orthorhombic intermetallic PtMgPb (#74) was studied in LDA, where its calculated density equals 11.95 g cm⁻³, its mean nearest-neighbor separation equals 2.743 angstrom, its length of lattice vector a equals 5.574 angstrom, its cell length b equals 6.115 angstrom, its c-axis lattice parameter equals 6.956 angstrom and its Mg-site bond length averaged over the 12 nearest neighbours equals 3.023 angstrom.
Within LDA, Nb3V2CN4 (R-3m) is found to have a calculated density of 7.744 g cm⁻³, a mean nearest-neighbor separation of 2.115 angstrom, a length of lattice vector a of 2.990 angstrom, a c-axis lattice parameter of 37.27 angstrom and a Nb-site bond length averaged over the 6 nearest neighbours of 2.162 angstrom.
Within GGA-PBEsol, hexagonal intermetallic Al2AgCu (#187) is found to have a calculated density of 6.300 g cm⁻³, a mean nearest-neighbor separation of 2.618 angstrom, a length of lattice vector a of 2.854 angstrom, a c-axis lattice parameter of 8.424 angstrom and an Al-site bond length averaged over the 12 nearest neighbours of 2.764 angstrom.
Within GGA-PBEsol, triclinic hafnium zirconium tin nitride (Hf2ZrSn3N8) (#1) is found to have a calculated density of 7.140 g cm⁻³, a mean nearest-neighbor separation of 2.043 angstrom, a length of lattice vector a of 6.507 angstrom, a cell length b of 6.507 angstrom, a c-axis lattice parameter of 6.508 angstrom and a Sn-site bond length averaged over the 4 nearest neighbours of 2.057 angstrom.
Within GGA-PBEsol, tetragonal mercury lead telluride (HgPbTe2) (#123) is found to have a calculated density of 9.075 g cm⁻³, a mean nearest-neighbor separation of 3.109 angstrom, a length of lattice vector a of 4.417 angstrom, a c-axis lattice parameter of 6.219 angstrom and a Te-site bond length averaged over the 6 nearest neighbours of 3.119 angstrom.
cubic ordered Sn0.125Si0.375Ge0.5 (#215) (+2% equibiaxial strain in (001)) was studied in GGA-PBEsol, where its calculated density equals 4.383 g cm⁻³, its mean nearest-neighbor separation equals 2.459 angstrom, its d_min(Ge–first shell) equals 2.439 angstrom, its largest Ge–ligand distance in the first coordination shell equals 2.590 angstrom and its ε_zz (z normal to the (001) plane) equals -1.679 %.
rhombohedral scandium indium gallium oxide (ScInGa2O6) (#146) (R3 site ordering, fraction of unlike pairs = 50%) was studied in GGA-PBEsol, where its calculated density equals 6.000 g cm⁻³, its mean nearest-neighbor separation equals 1.986 angstrom, its length of lattice vector a equals 5.208 angstrom and its c-axis lattice parameter equals 27.94 angstrom.
rhombohedral cadmium vanadium antimonide (CdVSb2) (#160) was studied in GGA-PBEsol, where its calculated density equals 6.433 g cm⁻³, its mean nearest-neighbor separation equals 2.692 angstrom, its length of lattice vector a equals 4.433 angstrom, its c-axis lattice parameter equals 18.51 angstrom and its V-site bond length averaged over the 7 nearest neighbours equals 2.971 angstrom.
Within GGA-PBEsol, cubic manganese iron chromium sulfide (MnFeCr4S8) (#216) (under uniaxial strain of -1% in the [110] direction) (remark: not the ground state) is found to have a calculated density of 3.966 g cm⁻³, a mean nearest-neighbor separation of 2.318 angstrom, a d_min(Mn–first shell) of 2.311 angstrom, a largest Mn–ligand distance in the first coordination shell of 2.316 angstrom and a ⟨ε_⊥⟩ of 0.316 %.
Within GGA-PBEsol, trigonal tantalum titanium carbide (TaTi2C3) (#164) is found to have a calculated density of 8.412 g cm⁻³, a mean nearest-neighbor separation of 2.169 angstrom, a length of lattice vector a of 3.081 angstrom, a c-axis lattice parameter of 7.507 angstrom and a Ti-site bond length averaged over the 6 nearest neighbours of 2.166 angstrom.
rhombohedral BiSbTe3 (#166) (R-3m site ordering, fraction of unlike pairs = 33%) was studied in PBE+D3(BJ), where its calculated density equals 7.286 g cm⁻³, its mean nearest-neighbor separation equals 3.063 angstrom, its length of lattice vector a equals 4.330 angstrom and its c-axis lattice parameter equals 60.09 angstrom.
Within GGA-PBEsol, rutile HfO2 is found to have a calculated density of 9.335 g cm⁻³, a mean nearest-neighbor separation of 2.084 angstrom, a length of lattice vector a of 4.830 angstrom, a c-axis lattice parameter of 3.210 angstrom and a minimum nearest-neighbour distance for Hf of 2.084 angstrom. As measured, HfO2 (phase not stated) has a density of 10.2 g/cm³.
Within GGA-PBE, double perovskite Ba2CaIrO6 (under uniaxial strain of +0.8% in the [001] direction) (remark: not the ground state) is found to have a calculated density of 6.610 g cm⁻³, a mean nearest-neighbor separation of 2.189 angstrom, a d_min(Ca–first shell) of 2.271 angstrom, a largest Ca–ligand distance in the first coordination shell of 2.301 angstrom and a ⟨ε_⊥⟩ of -0.172 %.
Within GGA-PBE, hexagonal hafnium aluminum nitride (Hf4AlN3) (#194) is found to have a calculated density of 11.77 g cm⁻³, a mean nearest-neighbor separation of 2.339 angstrom, a length of lattice vector a of 3.204 angstrom, a c-axis lattice parameter of 24.84 angstrom and an avg. 1NN shell distance (Hf site) of 2.265 angstrom.
Within GGA-PBEsol, wurtzite GaN is found to have a calculated density of 6.120 g cm⁻³, a mean nearest-neighbor separation of 1.945 angstrom, a length of lattice vector a of 3.182 angstrom, a c-axis lattice parameter of 5.184 angstrom and a N-site bond length averaged over the 4 nearest neighbours of 1.947 angstrom. Experimentally, GaN (P63mc) has a density of 6.1 g/cm³ (wurtzite, 300 K) and a = 3.189, c = 5.186 Å (300 K).
Within GGA-PBEsol, Sn2RuTaO6 (Pmm2) is found to have a calculated density of 7.994 g cm⁻³, a mean nearest-neighbor separation of 2.023 angstrom, a length of lattice vector a of 4.015 angstrom, a cell length b of 7.988 angstrom, a c-axis lattice parameter of 3.986 angstrom and an avg. 1NN shell distance (Sn site) of 2.236 angstrom.
hexagonal palladium nickel germanide (PdNiGe) (#194) was studied in GGA-PBEsol, where its calculated density equals 9.938 g cm⁻³, its mean nearest-neighbor separation equals 2.484 angstrom, its length of lattice vector a equals 4.186 angstrom, its c-axis lattice parameter equals 5.235 angstrom and its Pd-site bond length averaged over the 11 nearest neighbours equals 2.634 angstrom. In experiments on PdNiGe (PbFCl type, P4/nmm), the density is 9.74 g/cm³ (X-ray density, X-ray diffraction).
trigonal intermetallic FePd2 (#164) was studied in GGA-PBE, where its calculated density equals 10.28 g cm⁻³, its mean nearest-neighbor separation equals 2.634 angstrom, its length of lattice vector a equals 2.761 angstrom, its c-axis lattice parameter equals 6.577 angstrom and its Pd-site bond length averaged over the 12 nearest neighbours equals 2.756 angstrom.
Within r²SCAN, tetragonal potassium aluminum hafnium oxide (KAlHf2O6) (#123) is found to have a calculated density of 6.593 g cm⁻³, a mean nearest-neighbor separation of 2.151 angstrom, a length of lattice vector a of 4.035 angstrom, a c-axis lattice parameter of 8.031 angstrom and an Al-site bond length averaged over the 12 nearest neighbours of 2.667 angstrom.
Within GGA-PBE, TaVO5 (I4mm) is found to have a calculated density of 4.243 g cm⁻³, a mean nearest-neighbor separation of 1.817 angstrom, a length of lattice vector a of 5.144 angstrom, a c-axis lattice parameter of 9.227 angstrom and a V-site bond length averaged over the 5 nearest neighbours of 1.811 angstrom.
tetragonal intermetallic MnFeCo3Pd3 (#99) was studied in GGA-PBE, where its calculated density equals 9.551 g cm⁻³, its mean nearest-neighbor separation equals 2.525 angstrom, its length of lattice vector a equals 3.846 angstrom, its c-axis lattice parameter equals 7.133 angstrom and its Pd-site bond length averaged over the 12 nearest neighbours equals 2.723 angstrom.
Within GGA-PBEsol, orthorhombic sodium lithium copper sulfide (NaLiCu2S2) (#71) is found to have a calculated density of 2.776 g cm⁻³, a mean nearest-neighbor separation of 2.269 angstrom, a length of lattice vector a of 5.264 angstrom, a cell length b of 9.796 angstrom, a c-axis lattice parameter of 10.26 angstrom and an avg. 1NN shell distance (S site) of 2.347 angstrom.
monoclinic ordered Nb0.5Ta0.5Al3 (#12) was studied in GGA-PBE, where its calculated density equals 5.665 g cm⁻³, its mean nearest-neighbor separation equals 2.723 angstrom, its length of lattice vector a equals 9.423 angstrom, its cell length b equals 3.854 angstrom, its c-axis lattice parameter equals 7.709 angstrom and its lattice parameter β (conventional cell) equals 114.1 degrees.
rhombohedral lanthanum aluminum oxide (LaAlO3) (#148) was studied in GGA-PBEsol, where its calculated density equals 5.785 g cm⁻³, its mean nearest-neighbor separation equals 1.996 angstrom, its length of lattice vector a equals 5.291 angstrom, its c-axis lattice parameter equals 15.19 angstrom and its La-site bond length averaged over the 6 nearest neighbours equals 2.443 angstrom. As measured, LaAlO3 (pseudocubic perovskite, R-3c) has a density of 6.51 g/cm³ (single crystal, 298 K).